First-principles data

Task: estimate the WC result for α-niobium subcarbide [Pnma, #62] (under uniaxial strain of +1.6% in the [010] direction).
Answer: density of states N(E) averaged over approximately EF ± 0.4 eV 0.482 states/eV per atom

Q: What does DFT-r2SCAN give for Ti6AlSiC4 [P-6m2, #187] (remark: doubtful: the average over energy may be far from the value at the Fermi level itself, and can even change the other way)?
A: The density of states N(E) averaged over approximately EF ± 0.4 eV is 0.297 states/eV per atom.

Q: What does DFT (LDA) give for cohenite (iron carbide)?
A: The density of states N(E) averaged over approximately EF ± 0.4 eV is 0.804 states/eV per atom, the spin polarization around the Fermi energy is -28.60 % and the largest local spin magnetic moment μ_spin is 2.087 μB.

Q: What does DFT (LDA) give for GeGaSb3Te7 [P3m1]?
A: The density of states N(E) averaged over approximately EF ± 0.4 eV is 0.288 states/eV per atom.

Task: estimate the rev-vdW-DF2 result for NbW2MoS8 [Pmm2, #25] (at the lattice parameters of NbW2MoSe8).
Answer: density of states N(E) averaged over approximately EF ± 0.4 eV 0.225 states/eV per atom

Q: What does DFT-PBE give for FeCoNi2B4 [Cm, #8]?
A: The density of states N(E) averaged over approximately EF ± 0.4 eV is 0.445 states/eV per atom, the spin polarization around the Fermi energy is -4.27 %, the largest local spin magnetic moment μ_spin is 1.158 μB and the energy relative to the Pmm2 ordering with 60% unlike pairs is -2.650 meV per atom.

Task: estimate the PBE+D3(BJ) result for Hf3SnSe8 [P-3m1, #164] (+0.8% equibiaxial strain in (0001)).
Answer: density of states N(E) averaged over approximately EF ± 0.4 eV 0.185 states/eV per atom, total energy per atom referenced to zero strain 1.193 meV per atom and mean in-plane stress σ∥ (positive = tensile) 0.922 GPa

Task: estimate the DFT-PBEsol result for Si6C5Ge [Cm, #8] (under uniaxial strain of -1.6% in the [001] direction).
Answer: density of states N(E) averaged over approximately EF ± 0.4 eV 0.082 states/eV per atom, total energy per atom referenced to zero strain 3.105 meV per atom and uniaxial stress σ (positive in tension) -5.431 GPa

Task: estimate the rev-vdW-DF2 result for PdBrI [R3m, #160] (at the lattice parameters of NiBrI).
Answer: density of states N(E) averaged over approximately EF ± 0.4 eV 1.138 states/eV per atom

Q: What does DFT-PBEsol give for Sr4Sn3 [I-43d] (on the lattice of Sr4Bi3)?
A: The density of states N(E) averaged over approximately EF ± 0.4 eV is 1.177 states/eV per atom.

Q: What does DFT-PBEsol give for Fe7Co6Ni [P2/m, #10]?
A: The density of states N(E) averaged over approximately EF ± 0.4 eV is 0.855 states/eV per atom, the spin polarization around the Fermi energy is -64.17 % and the largest local spin magnetic moment μ_spin is 2.782 μB.

Q: What does optB88-vdW give for KCo2Zn9 [P6/mmm, #191]?
A: The density of states N(E) averaged over approximately EF ± 0.4 eV is 0.547 states/eV per atom.